DFT results

HSE06 ΔSCF on r²SCAN geometries run on InGaZnO4 in the amorphous phase, Zn atom (neighbours O at 1.91, 1.98, 1.98 and 2.09 Å; nearest metal Zn at 2.98 Å; 2.79 Å from the defect) at interstitial H (charge +1; as a hydroxyl; nearest metals In at 2.4 Å, In at 2.7 Å, Zn at 2.8 Å, Ga at 2.8 Å and In at 2.9 Å) (remark: not checked against measurements; a learned potential made the glass; without the cell's charged background, about 0.2 eV higher per unit of positive charge) finished: Zn 2p core-level binding energy shift relative to the Zn average in the defect-free film = 0.21 eV